Computed values

crystal & symmetry & functional & lowest zone-centre optic mode frequency (negative when imaginary) [1/cm] \\
\hline
CaCdBr$_4$ & C2/m, No. 12 & PBE+D3(BJ) & 48.85 \\